First-principles data

At the r²SCAN level, the 197Au Mössbauer spectrum of Mg4RhAu (space group C2/m) shows an Au Mössbauer ΔE_Q of 0.98 mm/s, a gold electric field gradient (V_zz) of 8.68 ×10²¹ V/m² and an asymmetry parameter of the electric field gradient at Au of 0.63.
At the r2SCAN + SOC level, triclinic C₁₂H₁₂Br₆N₆Re (space group P1̄) shows a MAE per unit volume of 0.21 MJ/m³ and a magnetocrystalline anisotropy energy of 0.63 meV per magnetic atom.
At the r²SCAN level, the 197Au Mössbauer spectrum of LaAu(CO3)2 (space group C2/c) shows an Au Mössbauer ΔE_Q of -3.61 mm/s, a gold electric field gradient (V_zz) of -33.9 ×10²¹ V/m² and an asymmetry parameter of the electric field gradient at Au of 0.16.
According to r²SCAN, monoclinic La1 N3 Ta1 (space group Cm) has a single-axis rms displacement u_rms (La, 298 K) of 0.069 Å, a single-axis rms displacement u_rms (Ta, 298 K) of 0.058 Å and a single-axis rms displacement u_rms (N, 298 K) of 0.073 Å.
According to r2SCAN + SOC, conduction-band electrons in trigonal Bi2 Pb2 Se5 (space group P3̄m1) (remark: The undoped crystal's own electrons and holes change the coefficient by 10 μV/K or more up to 10¹⁹ per cm³ at 600 K and up to 10¹⁹ at 900 K, and the second set's often at heavier doping and lower temperature too. Those values, of which some even have their sign reversed, hang on the gap, and on giving electrons and holes the same relaxation time. r2SCAN usually makes a gap too narrow. HSE06 gives these bands a gap of 0.30 eV) has a thermoelectric power at 600 K and a carrier density of 1e+18 cm⁻³ of -26 μV/K.
At the r2SCAN with HSE06 band edges level, tin replacing bismuth in sillenite-type Bi₁₂TiO₂₀ shows a zero-phonon line energy E_ZPL for capture of a hole by the defect with charge -1 of 1.79 eV.
At the r2SCAN+rVV10 with HSE06 band edges level, a fluorine vacancy in orthorhombic F3 Nb1 O1 (space group Cmcm) (Wyckoff site 8g, x = 0.22, y = 0.29, z = 0.25) (remark: further charges may be stable) shows a (+/0) defect level below the bottom of the conduction band of 0.17 eV.
At the r2SCAN shifted to the HSE06 gap + SOC level, tetragonal Ca4 Pb1 Po5 (space group I4/mmm) shows a direct absorption coefficient at 589 nm of 20 per μm.